First-principles data

Q: What does r²SCAN+rVV10 give for Sb on the Te site (next to 3 Hg and 1 Zn) in orthorhombic ordered Hg0.5Zn0.5Te (#31) (1 in 16)?
A: The ΔE_sub is 1.1 eV.